First-principles data

With DFT (PBEsol), we obtain for monoclinic zirconium oxide [#14] an energy relative to the Pca21 structure of -17.37 meV/atom. Calculations on anatase hafnium dioxide with DFT (PBEsol) (remark: doubtful) yield an energy relative to the Pca21 structure of 17.77 meV/atom. With PBE+D3(BJ), we obtain for zirconium(IV) selenide [#137] an energy relative to the Pca21 structure of 144.3 meV/atom.